* FeCo2Ni2 in R3m, #160: r2SCAN meta-GGA net spin moment 1.57 μ_B/atom
* LaCrSe3 in Pnma, #62: r2SCAN meta-GGA net spin moment 0.60 μ_B/atom
* CuNb2O6 in P-1, (100) surface, 3.6 Å film: r²SCAN+D3(BJ) (remark: not the ground state) net spin moment 0.11 μ_B/atom
* (010) Sc6IrCo5 surface in Cmmm, #65, 13.1 Å film: BEEF-vdW net spin moment 0.16 μ_B/atom
* (110) L21 MnRu2Sn surface, 8.7 Å film: r²SCAN+rVV10 (remark: not the ground state) net spin moment 0.77 μ_B/atom
* CeAgSi2 in Cmcm, #63: r2SCAN meta-GGA net spin moment 0.16 μ_B/atom
* (100) NiAlNO surface in P4/nmm, #129, 5.3 Å film: DFT (PBEsol) net spin moment 0.13 μ_B/atom
* V2TiMoO8 in Immm, #71: DFT (PBEsol) net spin moment 0.30 μ_B/atom